First-principles data

Task: estimate the PBEsol result for the (110) surface of Pt3Si [Pnma].
Answer: work function 5.41 eV

Q: What does the study of a defect (r2SCAN+rVV10, against HSE06's band edges) give for Ag on Ge's site in beta-GeS2 [P21/c]?
A: The defect's formation energy in mid-gap, under the growth that favours it is 1.67 eV.